Calculated properties

reaction AlI3* → AlI2* + I* on Al-terminated γ-TiAl(110) precovered with 4.4 N(CH3)2 per nm², simulation cell of 1.37 nm² in the surface plane
functional: harmonic transition-state theory on r²SCAN+rVV10//rev-vdW-DF2
remark: the same calculation in rev-vdW-DF2 missed its lab check on clean surfaces' barriers; the surface itself rearranges; the layer rearranges into a higher form than its reference, and a lower one may exist; the saddle has no imaginary mode on a rigid slab; the slab's lower magnetic state isn't used; may be too fast, as any rise to the separated fragments isn't counted
log10 of the rate constant of the forward reaction in s⁻¹ at 200 °C: 1.4
log10 of the rate constant of the forward reaction in s⁻¹ at 300 °C: 3.3
log10 of the rate constant of the forward reaction in s⁻¹ at 400 °C: 4.6

amorphous As2Se3, one H2O molecule, at one cell's bottleneck, centred 2.07 Å from the nearest atom of the undisturbed glass, closest contact H to Se 2.15 Å
functional: rev-vdW-DF2 on r²SCAN+rVV10 geometries
remark: not checked against measurements; a learned potential made the glass; one of the path's saddles is unconfirmed, so the barrier may be too low; a lower path may be missing
overall permeation barrier along the optimal minimum-energy path (MEP) through the glass, referenced to the isolated gas species: 0.41 eV
migration energy E_m (deepest site to the peak of the lowest-barrier path across the glass): 0.88 eV